When an Al monovacancy (V<sub>Al</sub>) in Al<sub>8</sub>Mo<sub>3</sub> [C2/m] (β = 101°) is calculated with PBEsol + transition-state theory with r2SCAN vibrations (remark: the same calculation in r2SCAN missed its lab check on diffusion in compounds; the path runs obliquely to this direction), the log10 of the defect's own diffusion coefficient in cm²/s at 300 °C (along c) is -11.9.

We ran HSE06 (relaxed in HSE06) on the O-site F dopant in low-density a-InGaZnO<sub>4</sub> (5.53 g/cc) (on a host O site, original nearest neighbours Ga (1.81 Å), Ga (1.90 Å) and In (2.14 Å)) (remark: a learned potential made the glass; not checked against measurements; one site in one model; includes a lasting rearrangement of the glass) and found that its transition level below conduction band (+1/-1) is -0.78 eV.

We ran HSE06 on Nb on Hf's site next to a vacancy of Hf in monoclinic HfO2 [P21/c] (in the lowest form on its migration path) (remark: a rival form or path lies close; not checked against measurements) and found that its lowest principal value of the elastic dipole (positive if it expands the crystal) (charge -3, Fermi level at the valence band top) is -2.3 eV, its middle principal value of the elastic dipole (positive if it expands the crystal) (charge -3, Fermi level at the valence band top) is 1.3 eV and its highest principal value of the elastic dipole (positive if it expands the crystal) (charge -3, Fermi level at the valence band top) is 14.5 eV.

When the saddle point for the gas-phase NiCl<sub>2</sub> + Si<sub>2</sub>H<sub>6</sub> → Ni(SiH<sub>3</sub>)Cl + SiH<sub>3</sub>Cl silylation reaction (triplet pathway) is calculated with ωB97X-V, the net spin population on the first reactant's atoms is 1.67.

When an O atom (in C4CrO4; bonded to C; O-C 1.15 Å; one of 3 alike) of reacted Cr(CO)6 (split into C4CrO4 (on Ir) and 2 × CO (on Ir)) on pristine Ir(111) (adsorbate coverage of 0.98 per nm²) is calculated with r2SCAN ΔSCF on r2SCAN+rVV10 geometries (remark: not checked against measurements; other products may be lower), the core-level O 1s binding-energy shift (relative to O bonded to C in gaseous Cr(CO)6, after adding the adsorbate-free surface's work function) is -2.63 eV, the initial-state part of the O 1s shift (relative to O bonded to C in gaseous Cr(CO)6, after adding the adsorbate-free surface's work function) is -0.19 eV and the final-state (screening) part of the O 1s shift (relative to O bonded to C in gaseous Cr(CO)6, after adding the adsorbate-free surface's work function) is -2.44 eV.

When interstitial O in amorphous In-Ga-Zn-O with an In:Ga:Zn atomic ratio of 1:1:2 (E<sub>F</sub> at the CBM, referenced to ½O<sub>2</sub>) is calculated with HSE06 (remark: a learned potential made the glass; not checked against measurements, and a related check on crystals missed), the standard deviation over sites of the formation energy (charge 0) is 0.20 eV and the standard deviation over sites of the formation energy (charge -2) is 0.43 eV.

When Zr3Al2 [P42/mnm] (r2SCAN structure) is calculated with PBEsol + Boltzmann transport with a constant mean free path (remark: the same calculation in r2SCAN missed its lab check; so anisotropic that a polycrystal's value can lie far from the mean), the apparent carrier density from the size of the mean Hall coefficient at 295 K is 3.73 ×10²² cm⁻³ and the Hall mobility at 295 K per nm of mean free path is 0.964 cm²/(V s).

When gaseous MoO2(SiCl2F)F is calculated with ωB97X-D3(BJ) (remark: a species has a lower, rearranged form), the dipole moment is 1.26 D.

When the reaction P-O + H2O → P-OH + H-O of one molecule with one P-O bond in B- and P-doped silica glass with B:P:Si = 3:2:14 (simulated as Si<sub>28</sub>B<sub>6</sub>P<sub>4</sub>O<sub>75</sub>) (attack on P in one PO4 unit, breaking a representative 1.56 Å bond to the O that bridges 1 P and 1 Si at 151°) is calculated with transition-state theory on r2SCAN+rVV10 (remark: not checked against measurements; the glass is a bond-switching model; other bonds change too; the highest of 2 saddles; the H passes by way of another atom; a higher saddle may lie on the way; no tunnelling or back reaction), the log10 of the rate per bond in s⁻¹ (in equilibrium with the gas at 1 bar, 400 °C) is -4.2 and the log10 of the rate per bond in s⁻¹ (in equilibrium with the gas at 1 bar, 900 °C) is -0.2.

When N2 adsorbed on amorphous Si3N4 with 4.3 NH2 and 4.3 NH per nm² (coverage 0.86 per nm², intact) is calculated with HSE06-D3//r2SCAN+rVV10 (remark: not checked against measurements; one small patch, and a learned potential made the glass; the surface is metastable, as it has a lower form), the adsorption energy (negative if bound) is -0.20 eV.

We ran r2SCAN+rVV10 on single aluminum adatom on suspended monolayer TiS<sub>2</sub> (1T polytype) without defects (relaxed adsorption geometry) and found that its Bader charge of Al is 1.76 e and its shortest Al-S distance is 2.26 Å.

We ran r2SCAN+rVV10 on structurally rearranged amorphous SiO<sub>2</sub> carrying free OH groups after adsorbing 4.1 HCl molecules per square nanometer (1.45 nm² supercell) (remark: a rebuilt layer, which a real surface needn't reach; one patch of a glass that a learned potential made) and found that its mean Bader charge (added H bonded to 1 O) is 0.63 e and its mean H-O bond length (added H bonded to 1 O) is 0.970 Å.